Simulation summary

| compound | system | functional | remark | ΔE_sol for host + rock-salt MgO → Mg-doped host + monoclinic HfO2 [eV per Mg] |
|---|---|---|---|---|
| freestanding Hf0.5Zr0.5O2 membrane with (001) faces and 6 cation layers, derived from the monoclinic P21/c polymorph | Hf and Zr alternating by plane, 2×1 in-plane cell, bare surfaces, substitutional Mg on Hf (1) and O vacancies (1) per 53 Å² cell, dopants in the subsurface cation layer at the face with the lower undoped vacuum level | one-shot HSE06 on r2SCAN+rVV10 orbitals and geometries | not checked against measurements | 0.712 |